DFT results

According to GGA-PBE, a neutral C interstitial (C_i) in Ag (silver) (Fm-3m) (27 atoms per supercell, pure elements as reference) (remark: doubtful) has a formation energy E_f of 3.91 eV.
According to GGA-PBEsol, neutral Ga on the In site (Ga_In) (site 2 of 2) in InGaAlAs3 (Pmm2) (24 atoms per supercell, pure elements as reference) (remark: doubtful: it includes the strain energy of another functional's geometry) has a formation energy E_f of -0.26 eV.